| Crystal | Symmetry | System | Functional | Calculated bandgap energy [eV] | experiment |
|---|---|---|---|---|---|
| cubic Ba$_{2}$TlNbO$_{6}$ | Fm-3m, cubic | - | DFT-HSE06 | 3.8 | - |
| tetragonal Cs$_{2}$KZrOH$_{5}$ | I4mm, tetragonal | uniaxially strained by +1% along [100] | DFT-HSE06 | 3.1 | - |
| orthorhombic ordered Ta$_{1.5}$Nb$_{0.5}$WAg | Pmm2, orthorhombic | - | DFT-r2SCAN | 0.0 | - |
| cinnabar (HgS) | P3$_{2}$21, trigonal | [0001]–[1-100] shear strain: +2.25% | HSE06+D3 | 2.6 | unstrained HgS (α (cinnabar, hexagonal), P3121): band gap 2.0 eV |
| monoclinic ordered Al$_{0.25}$Ga$_{0.75}$Sb$_{0.25}$As$_{0.75}$ | Pm, monoclinic | - | DFT-PBEsol | 0.1 | - |
| tetragonal Mg$_{2}$Ni$_{3}$PdAl$_{2}$ | I4mm, tetragonal | - | DFT-HSE06 | 0.0 | - |
| rutile GeO2 | P42/mnm | - | DSH | 5.1 | band gap 4.68 eV (rutile) |
| hexagonal Nb$_{4}$TaC$_{2}$N$_{3}$ | P-6m2, hexagonal | - | HSEsol | 0.0 | - |
| β-SrCN2 | R-3m | +5.4% shear strain between [11-20] and [0001] | DFT-r2SCAN | 3.6 | - |
| orthorhombic Ca$_{2}$Al$_{2}$In | Immm, orthorhombic | same cell size and shape as Ca$_{2}$Zn$_{2}$In | DFT-HSE06 | 0.0 | - |
| trigonal Mg$_{2}$ZnAs$_{2}$ | P3m1, trigonal | biaxially strained by -1.5% in the (0001) plane | AM05 | 0.5 | - |
| zinc-blende AlAs | - | - | evGW@r²SCAN | 2.4 | band gap 2.15 eV (300 K) |
| wurtzite BAs | P6$_{3}$mc, hexagonal | (10-10) in-plane biaxial strain of +1%, no out-of-plane cell relaxation | DD-r²SCANH | 1.7 | unstrained BAs (zincblende, F-43m): band gap 1.82 eV |
| orthorhombic Ag$_{2}$ZnSiS$_{2}$Te$_{2}$ | Fmm2, orthorhombic | - | DFT-HSE06 | 0.7 | - |
| rhombohedral ordered Mg$_{0.25}$Cd$_{0.75}$S$_{0.5}$Se$_{0.5}$ | R3m, rhombohedral | pressurized to 1.5 GPa | PBEsol+D3(BJ) | 0.8 | - |
| orthorhombic Pd$_{5}$Tl | Cmmm, orthorhombic | - | DFT-HSE06 | 0.0 | - |
| rhombohedral CdAl$_{4}$P$_{4}$Te | R3m, rhombohedral | uniaxially strained by +2% along [11-20] | DFT-HSE06 | 0.8 | - |
| rhombohedral Zr$_{2}$ZnN | R-3m, rhombohedral | - | DFT-HSE06 | 0.0 | - |
| rhombohedral KNbO$_{3}$ | - | biaxially strained by +0.8% in the (11-20) plane | DD-PBE0 | 3.9 | - |
| cubic Sc$_{3}$Pb | Pm-3m, cubic | - | DFT-r2SCAN | 0.0 | - |
| MnP-type NiGe | - | uniaxially strained by +3% along [010] | r²SCAN+rVV10 | 0.0 | - |
| VPt | P4/mmm | -1% biaxial strain in the (001) plane | DFT-HSE06 | 0.0 | - |
| trigonal Ru$_{3}$AgNi$_{2}$ | P3m1, trigonal | - | BEEF-vdW | 0.0 | - |
| cubic As$_{4}$SiS$_{8}$ | F-43m, cubic | - | DFT-PBEsol | 0.9 | - |